{"compound": "reaction TiCl4(g) + 5/2 [AlI3]2(g) + 7/2 H2(g) → TiAl(s) + 4 AlClI2(g) + 7 HI(g)", "method": "CCSD(T) with measured sublimation enthalpies and rev-vdW-DF2's formation energy of the solid", "reaction enthalpy at 298 K [eV]": 8.54}
{"compound": "a 3-atom Ru cluster on monolayer MoSe2", "system": "lowest form found, unreacted with the surface", "method": "rev-vdW-DF2", "remark": "the same calculation in r2SCAN+rVV10 missed its lab check; rests on an intact structure that is metastable against reacting with the surface", "energy to detach one atom as an isolated adatom [eV]": 2.18}
{"compound": "SnO₂ (P42/mnm) with a substitutional antimony concentration of 1.7×10²¹ cm⁻³ (6.25% of the tin positions)", "system": "regularly spaced neutral dopants, constrained to the pristine r2SCAN cell, no SO coupling", "method": "TASK on r2SCAN geometries", "remark": "not checked against measurements", "band velocity relative to the undoped band's (corrected for the array's band folding, at the Fermi surface)": 1.01, "spectral weight kept by the unfolded band (at the Fermi surface) [%]": 86, "share of the band on Sb (at the Fermi surface) [%]": 14, "share of the band on the replaced atom before doping (at the Fermi surface) [%]": 3.3}
{"compound": "the reaction Ta(NH)I* + H* → Ta(NH)* + HI* on N-terminated ε-TaN(10-11)", "method": "rev-vdW-DF2", "remark": "this method puts whole depositions too far uphill", "reaction energy (each species adsorbed separately) [eV]": 2.56}
{"compound": "monoclinic GeHfPd", "space_group": "P2₁/m", "system": "crystal structure from r2SCAN, cell edges b, a, c in order of increasing length", "method": "r2SCAN + Boltzmann transport with a constant mean free path", "remark": "this method missed its lab check; so anisotropic that a polycrystal's value can lie far from the mean", "ordinary weak-field Hall coefficient at 295 K (negative if electron-like) (averaged over directions) [×10⁻¹⁰ m³/C]": 9.93}
{"compound": "orthorhombic NiSi (nickel monosilicide)", "space_group": "Pnma", "system": "chlorine interstitial migration, in its stable configuration Cl displaces Si and occupies its site, at the highest-energy transition state for 3D diffusion, Cl coordinated by 3 Ni and 2 Si, host Si off its regular sites", "method": "r²SCAN", "vibrational energy ħω of Cl in the fixed host (lower of two modes across the path) [meV]": 25, "vibrational energy ħω of Cl in the fixed host (higher of two modes across the path) [meV]": 46}
{"compound": "gas-phase reaction Ru(chd)(CO)2 + cyclo[NHSiH2NHSiH2] → RuH(cyclo[NSiH2NHSiH2])(chd)(CO)2", "system": "second reactant: a molecular model of a silazane ring of two Si; surface modeled: silicon nitride; chd: 1,3-cyclohexadiene", "method": "r2SCAN-D4//ωB97X-D3(BJ)", "remark": "not checked against measurements; the pair has a much lower bound form, so the molecule may stay on the site instead; a structure keeps a stray imaginary mode; the path may end in a higher isomer of the product", "reaction enthalpy at 298 K [kJ/mol]": 18.5}
{"compound": "surface-bound O₂ on aluminum-terminated RuAl(100)", "method": "rev-vdW-DF2", "shortest bond from adsorbate O to surface Al [Å]": 1.80, "O-O bond length within the adsorbate [Å]": 1.49}
{"compound": "butanal adsorbed on bare Cu2O(111)", "system": "0.81 intact molecules per nm²", "method": "ωB97M-V//r2SCAN+rVV10", "adsorption energy (negative if bound) [eV]": -1.38}
{"compound": "gas-phase abstraction Ti(N(CH3)2)4 + H → Ti(CH3NCH2)(N(CH3)2)3 + H2", "method": "transition-state theory with Eckart tunneling on PBE0-D3(BJ)//ωB97X-D3(BJ)", "remark": "not checked against measurements", "log10 of the rate constant in cm³ molecule⁻¹ s⁻¹ (100 °C, high-pressure limit)": -10.2, "log10 of the rate constant in cm³ molecule⁻¹ s⁻¹ (200 °C, high-pressure limit)": -10.2, "log10 of the rate constant in cm³ molecule⁻¹ s⁻¹ (300 °C, high-pressure limit)": -10.1, "log10 of the rate constant in cm³ molecule⁻¹ s⁻¹ (400 °C, high-pressure limit)": -10.1}
{"compound": "Nb single atom + 21.8° 5/7 tilt GB (B-B bonds) in free-standing h-BN monolayer", "method": "RPBE on r2SCAN+rVV10 geometries", "remark": "the same calculation in r2SCAN+rVV10 missed its lab check", "binding energy (at its deepest site, against the free atom, positive if bound) [eV]": 1.02, "energy relative to the free atom (at the transition state for passing through) [eV]": 1.34, "energy relative to an adatom on the pristine sheet (at its deepest site) [eV]": -0.56, "energy relative to an adatom on the pristine sheet (at the transition state for passing through) [eV]": 1.80}
{"compound": "initially bare Al(110), after adsorbing 4.4 Cl per nm²", "system": "reaction 1/2 Cl2(g) → Cl(surface), 0.90 nm² cell", "method": "RPBE//r2SCAN+rVV10", "remark": "r2SCAN+rVV10 missed its lab check", "mean reaction energy (from zero up to this coverage) [eV]": -2.06, "mean reaction energy (from 2.2 per nm² up to this coverage) [eV]": -1.97}
{"compound": "low-density a-InGaZnO₄ model with ρ = 5.24 g·cm⁻³", "system": "Ga atom (neighbours O at 1.84, 1.84 and 1.88 Å; nearest metal Zn at 3.04 Å; 1.84 Å from the defect) with the most spin in its sphere at an O vacancy holding one H (charge 0; as H on metal; the missing O was bonded to 1 Ga and 2 Zn; nearest metals Ga at 1.8 Å, Zn at 1.9 Å, Zn at 2.1 Å, Zn at 2.8 Å and Zn at 3.8 Å)", "method": "r²SCAN", "remark": "a learned potential made the glass; it may ionize in a larger cell; this form is never the stable one in HSE06", "net s spin on the atom (in its PAW sphere) [electrons]": 0.068, "net p spin on the atom (in its PAW sphere) [electrons]": 0.068, "net d spin on the atom (in its PAW sphere) [electrons]": 0.006}
{"compound": "gaseous GaCl2(OiPr)", "system": "name: dichloro(isopropoxo)gallium", "method": "binary-encounter-Bethe (BEB) theory on Hartree-Fock orbitals with an ωB97M-V threshold", "remark": "not checked against measurements", "total electron-impact ionization cross section at 12 eV [Å²]": 0.143, "total electron-impact ionization cross section at 15 eV [Å²]": 1.39, "total electron-impact ionization cross section at 20 eV [Å²]": 5.27, "total electron-impact ionization cross section at 30 eV [Å²]": 11.0, "total electron-impact ionization cross section at 50 eV [Å²]": 16.0, "total electron-impact ionization cross section at 70 eV [Å²]": 17.3}
{"compound": "aqueous-phase scission of the Si-O linkage by H₂PO₄⁻ in the Si(CH₃)₃-OSiH₃ cluster representing an organosilicate low-κ dielectric", "system": "3 more waters included explicitly, 1 mol dm⁻³ etchant, proceeds directly with no adduct", "method": "r2SCAN-D4/SMD//B3LYP-D4", "remark": "this method missed its lab check", "Gibbs energy barrier at 25 °C (largest rise from the reactants or any minimum reached first) [kJ/mol]": 114.4, "log10 of the Eyring rate per bond in s⁻¹ (25 °C, 1 mol/L of etchant)": -7.2}
{"compound": "amorphous In-Zn oxide (In:Zn = 1:1)", "system": "O atom (bonded to 2 In and 2 Zn; 3.10 Å from the defect) at interstitial H (charge -1; as H on metal; nearest metals Zn at 1.7 Å, In at 1.8 Å, Zn at 2.5 Å, In at 2.8 Å and Zn at 3.3 Å)", "method": "LAK on r2SCAN geometries", "remark": "such values missed their lab check; a learned potential made the glass; usually not the lowest form at this charge", "quadrupole coupling C_Q of ¹⁷O [MHz]": -1.96}